Computed values

Mn6YSi4Ge2 in #191 was studied in DFT (PBE), where its formation energy equals -0.41 eV/atom.

O at the N position (site 3 of 3) in AlGa3N3As in #156 (1 of 12 replaced) was studied in SevenNet-l3i5 (machine-learned potential) (remark: doubtful: it relaxed to a cell whose proportions differ from the given one's by over 8%), where its substitution energy equals -1.43 eV.

Within DFT (PBEsol), a neutral vacant Li site in LiPd2Mn in #225 (32-atom supercell) (remark: doubtful) is found to have a net spin moment of the cell of 35.66 μB.

Cu at the Co position in Co2CaAs2 in #139 (25% Cu substitution) was studied in DFT (PBEsol), where its lattice constant a equals 3.996 Å, its lattice constant c equals 10.12 Å, its mean distance from the doped site to its 4 nearest neighbours equals 2.379 Å and its change in volume per atom equals 1.964 %.

A neutral vacant Sr site in Sr2BaO3 in #164 (24-atom supercell) was studied in HSE06 hybrid DFT, where its calculated widest gap near the Fermi level equals 3.368 eV, its calculated gap between filled and empty levels equals 0.087 eV, its net spin moment of the cell equals 2 μB and its largest spin moment on one atom equals 0.272 μB.

The (11-20) surface plane of ordered In0.5Al0.5Sb in #160 (9.1-Å-thick slab) was studied in DFT-LDA (remark: doubtful: it includes the strain energy of another functional's geometry), where its surface energy equals 0.60 J/m2.

CsKAgSbCl6 in F-43m was studied in DFT (PBE) (remark: doubtful: the cell and its end members may not have kept one structure), where its energy of mixing from Cs2AgSbCl6 and K2AgSbCl6 in the Fm-3m structure equals 0.886 meV/atom.

Within AM05, Ag3BiSe3 in R3c is found to have a volume of 23.0 Å³/atom.

ordered K4Sb2.5P0.5 in #8 was studied in PET-MAD-S 1.6 (machine-learned potential), where its shear modulus (Hill average) equals 10.04 GPa, its Young's modulus (Hill average) equals 24.85 GPa, its highest zone-centre vibration of the computed cell equals 308.6 cm⁻¹, its energy of mixing from K4Sb3 and K4P3 in the Cmcm structure equals 16.58 meV/atom, its Poisson's ratio (Hill average) equals 0.238 and its longitudinal speed of sound in a polycrystal equals 3.143 km/s.

Within TPSS, VMnCr4O8 in #216 (remark: not the ground state) is found to have a net magnetic moment of 1.14 μB/atom.

Ge at the Si position (next to 4 Si and 4 Zr) in C49 ZrSi2 (25% Ge substitution) was studied in DFT (PBEsol), where its density of states within about 0.4 eV of the Fermi level equals 0.262 states/eV per atom.

Within DFT-LDA, a two-dimensional (2D) nanosheet of VTiTe4 in #10 (thickness of 2 layers) is found to have a density of states within about 0.2 eV of the Fermi level of 0.680 states/eV per atom, a spin polarisation near the Fermi level of 30.77 % and a largest spin moment on one atom of 0.831 μB.

The (100) surface of PtCu6 in C2/m (8.6 Å film) was studied in DFT (PBEsol) (remark: doubtful: it includes the strain energy of another functional's geometry), where its surface energy equals 1.69 J/m2.

Within DFT (PBE), the (10-10) surface plane of ZrN in #194 (11.0-Å-thick slab) (remark: doubtful) is found to have a density of states within about 0.2 eV of the Fermi level of 0.340 states/eV per atom.

Within revPBE+D3(BJ), SnMg2SiN4 in #40 is found to have a calculated widest gap near the Fermi level of 1.001 eV and a calculated gap between filled and empty levels of 1.001 eV.

Within PBE0@PBE, the (11-20) surface plane of N-phase NbNaO3 (8.2-Å-thick slab) is found to have a calculated band gap of 5.41 eV. When bulk NbNaO3 (Pbcm) is measured, the band gap is 3.4 eV (photoconductivity).

Within DFT (PBEsol), neutral Co on the Fe site (next to 8 Co and 4 Ni) in Ni3Co3Fe2 in #99 (32-atom supercell) is found to have a density of states within about 0.4 eV of the Fermi level of 0.954 states/eV per atom, a spin polarisation near the Fermi level of -47.86 %, a net spin moment of the cell of 46.45 μB and a largest spin moment on one atom of 2.692 μB.

MgBaNa2PNO8 in #143 was studied in DFT (PBE), where its mean electronic relative permittivity equals 2.865, its long-wavelength refractive index (mean over directions) equals 1.692 and its birefringence (extraordinary less ordinary index) equals -0.012.

Within DFT-LDA, BiK2SbO6 in #146 is found to have a mean electron effective mass of 0.50 m_e.

Within DFT-LDA, the (11-20) surface of Al3P2As in P3m1 (5.9 Å film) is found to have an electron affinity of 5.37 eV.

Within DFT-LDA, the (11-20) surface of MnCoGe in P63/mmc (4.0 Å film) is found to have a net magnetic moment of 1.41 μB/atom.

A two-dimensional (2D) nanosheet of ZnMgAsCl in #156 (thickness of 2 layers) was studied in PBE+D3(BJ), where its calculated band gap equals 0.00 eV.

Within DFT (PBEsol), a neutral vacant N site (site 2 of 8) in Ge2SiN4 in #6 (42-atom supercell) is found to have a net spin moment of the cell of 1 μB and a largest spin moment on one atom of 0.100 μB.

Within DFT (PBEsol), fluorite-type Al2Cu in Fm-3m (remark: doubtful: it includes the strain energy of another functional's geometry) is found to have a formation energy of -0.18 eV/atom. Experimentally, Al2Cu (θ, I4/mcm) has a formation enthalpy of -40.2 kJ/mol.